formula, case, functional, remark, result
Ta_6 on the (101) surface of α-cristobalite SiO2 bearing 4.9 F atoms per nm², minimum-energy piled-up or vertical arrangement, r2SCAN+rVV10, -, "minimum Ta-Ta interatomic distance in the cluster 2.44 Å; shortest bond length to surface F 2.19 Å; total Bader charge of the cluster 1.24 e; cluster-projected net spin moment, Hirshfeld scheme 1.9 μB; cluster–support adhesion energy, E_adh (gas-phase cluster fixed in the adsorbed geometry as reference, positive for binding) 2.69 eV"
Ta_6 cluster adsorbed on Ti(0001), lowest in energy among the flat-lying isomers, PBEsol, the program warned about an electronic state; the slab's magnetism may be an artefact, "minimum Ta-Ta interatomic distance in the cluster 2.53 Å; shortest bond length to surface Ti 2.50 Å; cluster-projected net spin moment, Hirshfeld scheme 0.0 μB; cluster–support adhesion energy, E_adh (gas-phase cluster fixed in the adsorbed geometry as reference, positive for binding) 23.72 eV"
supported Ta_2 cluster on bare c-TaN(100) with a distorted substrate, lowest in energy among the flat-lying isomers, PBEsol, "a soft, vacancy-free slab, unlike the real crystal", "minimum Ta-Ta interatomic distance in the cluster 2.50 Å; shortest bond length to surface N 1.98 Å; total Bader charge of the cluster 0.56 e; cluster-projected net spin moment, Hirshfeld scheme 0.0 μB; cluster–support adhesion energy, E_adh (gas-phase cluster fixed in the adsorbed geometry as reference, positive for binding) 9.04 eV"
a 5-atom Ta cluster on Al(111), lowest flat-lying form, r2SCAN+rVV10, -, "minimum Ta-Ta interatomic distance in the cluster 2.53 Å; shortest bond length to surface Al 2.61 Å; cluster-projected net spin moment, Hirshfeld scheme 1.9 μB; cluster–support adhesion energy, E_adh (gas-phase cluster fixed in the adsorbed geometry as reference, positive for binding) 14.01 eV"
"a 5-atom Ta cluster on a free monolayer of MoS2, with one top S in 16 missing", lowest heaped or upright form, r2SCAN+rVV10, -, "minimum Ta-Ta interatomic distance in the cluster 2.50 Å; shortest bond length to surface S 2.44 Å; total Bader charge of the cluster 2.05 e; cluster-projected net spin moment, Hirshfeld scheme 0.9 μB; cluster–support adhesion energy, E_adh (gas-phase cluster fixed in the adsorbed geometry as reference, positive for binding) 8.15 eV"
supported Ta_6 cluster on bare m-HfO2(-111), lowest in energy among the flat-lying isomers, r2SCAN+rVV10, the program warned about an electronic state; the flat form isn't level, "minimum Ta-Ta interatomic distance in the cluster 2.48 Å; shortest bond length to surface O 2.01 Å; total Bader charge of the cluster 1.62 e; cluster-projected net spin moment, Hirshfeld scheme 2.0 μB; cluster–support adhesion energy, E_adh (gas-phase cluster fixed in the adsorbed geometry as reference, positive for binding) 12.98 eV"
Ta_2 cluster adsorbed on Mo(110), lowest in energy among the flat-lying isomers, r2SCAN+rVV10, -, "minimum Ta-Ta interatomic distance in the cluster 2.69 Å; shortest bond length to surface Mo 2.50 Å; total Bader charge of the cluster 0.35 e; cluster-projected net spin moment, Hirshfeld scheme 0.0 μB; cluster–support adhesion energy, E_adh (gas-phase cluster fixed in the adsorbed geometry as reference, positive for binding) 12.02 eV"
Ta_6 cluster adsorbed on Ir(111), minimum-energy piled-up or vertical arrangement, r2SCAN+rVV10, -, "minimum Ta-Ta interatomic distance in the cluster 2.59 Å; shortest bond length to surface Ir 2.46 Å; total Bader charge of the cluster 4.12 e; cluster-projected net spin moment, Hirshfeld scheme 0.0 μB; cluster–support adhesion energy, E_adh (gas-phase cluster fixed in the adsorbed geometry as reference, positive for binding) 26.28 eV"
Ta_4 cluster adsorbed on W(110), lowest in energy among the flat-lying isomers, r2SCAN+rVV10, -, "minimum Ta-Ta interatomic distance in the cluster 2.75 Å; shortest bond length to surface W 2.58 Å; total Bader charge of the cluster 0.85 e; cluster-projected net spin moment, Hirshfeld scheme 0.0 μB; cluster–support adhesion energy, E_adh (gas-phase cluster fixed in the adsorbed geometry as reference, positive for binding) 19.68 eV"
"a 2-atom Ta cluster on TiN(111), with a full layer of O in the places of the next N", lowest heaped or upright form, r2SCAN+rVV10, its magnetic state differs between methods; an idealized termination, "minimum Ta-Ta interatomic distance in the cluster 2.49 Å; shortest bond length to surface O 1.97 Å; total Bader charge of the cluster 1.67 e; cluster-projected net spin moment, Hirshfeld scheme 2.8 μB; cluster–support adhesion energy, E_adh (gas-phase cluster fixed in the adsorbed geometry as reference, positive for binding) 5.30 eV"